1. NbMoW6 (Pmmm): DFT-HSE06 density of states within about 0.4 eV of the Fermi level 0.343 states/eV per atom
2. Pa (I4/mmm), Zr substituting for Pa, 1 in 32: GAM (remark: doubtful: it includes the strain energy of another functional's geometry) substitution energy 0.32 eV
3. YMn2Si2 (I4/mmm), substitutional Ga impurity at the Si site, dopant: Ga, 25%: DFT-HSE06 density of states within about 0.4 eV of the Fermi level 0.428 states/eV per atom, spin polarisation near the Fermi level -11.90 %, net spin moment of the cell 13.95 μB, largest spin moment on one atom 3.567 μB
4. CdZn5SeTe5 (Cm), neutral Se self-interstitial, supercell of 36 atoms: DFT-HSE06 calculated widest gap near the Fermi level 2.193 eV, calculated gap between filled and empty levels 2.193 eV